- Lu2BaO4 (space group Pnma), temperature: 300, grain: 20, mass of: Ba, mass: 40.1: Boltzmann equation in r²SCAN, with Ba's mass set to 40.1 orientation-averaged phonon thermal conductivity at 300 K from the Boltzmann transport equation using r²SCAN and a modified mass for one element 7.08 W m⁻¹ K⁻¹, largest principal value of the r2SCAN BTE lattice thermal conductivity tensor at 300 K with the mass of one element artificially altered 11.69 W m⁻¹ K⁻¹, lattice thermal conductivity along the least conductive direction at 300 K (BTE, r2SCAN, one element's atomic mass modified) 4.28 W m⁻¹ K⁻¹, ratio of maximum to minimum directional lattice thermal conductivity at 300 K from the Boltzmann transport equation with r2SCAN and an altered atomic mass for one element 2.73, direction-averaged κL at 300 K without isotope scattering (r2SCAN phonon BTE, modified atomic mass for one element) 7.09 W m⁻¹ K⁻¹, mean fractional linewidth ⟨Γ/ω⟩ at T = 300 K from the phonon BTE (r2SCAN, one element assigned a different mass) 2.00 %